Simulation summary

compound, space group, functional, frequency ω of the strongest infrared-active mode [cm^-1], infrared intensity I_IR of the strongest IR-active phonon [km/mol], ΣI_IR [km/mol], highest polar LO phonon frequency [cm^-1]
ZnCoFe4O8, F-43m, r2SCAN+U and HSE06, 319, 6955, 11127, 643